DFT results

Crystal & Theory & Remark & Reaction enthalpy at 298 K [kJ/mol] \\
\hline
gas-phase reaction Al(CH3O)(CH3)2 → Al(CH3O)(CH3) + CH3 & optB88-vdW//PBE0-D3(BJ) & not checked against measurements & 324.2 \\
the gas-phase silylation BCl3 + SiH4 → BCl2SiH3 + HCl & PW6B95-D3(BJ)//ωB97X-D3(BJ) & not checked against measurements & 92.4 \\